Simulation summary

PBE+D3(BJ) predicts that a 2D slab of Sb<sub>2</sub>Te<sub>3</sub> in R-3m, no. 166 (3 layers) has an EA of 4.31 eV. PBEsol+D3(BJ) predicts that the Te<sub>Sb</sub> defect in Ga<sub>4</sub>Al<sub>2</sub>As<sub>5</sub>Sb in Pm, no. 6 (1 in 4) (remark: doubtful: it includes the strain energy of another functional's geometry) has a substitution energy E<sub>sub</sub> of -0.13 eV.